Computed values

compound; system; method; remark; E_B(F 1s) (adsorbate-free surface E_vac = 0, calibrated to one experimental line) [eV]
bare (001) surface of monoclinic HfO2; F atom (bonded to C, and to Hf of the surface) of intact adsorbed hexafluoroacetylacetone (enol), coverage 0.95 per nm²; PBEsol ΔSCF on r2SCAN+rVV10 geometries; "its lab check passed, but had no case like this; the surface is metastable, as it has a lower form; at best metastable, as a reacted form is lower; a bond of the surface opens"; 693.82
hydroxylated hexagonal (wurtzite) ZnO(10-10) with terminal OH at 3.0, bridging OH at 3.0 and H2O at 3.0 per nm²; "F atom (in F5W; bonded to W) of the adsorbed product of the step O-H* + WF6 → O-WF5* + HF, coverage 0.75 per nm²"; PBEsol ΔSCF on r2SCAN+rVV10 geometries; "its lab check passed, but had no case like this; the product may have lower forms; less sure, as electrons probably drifted into a level that the hole pulls down"; 689.71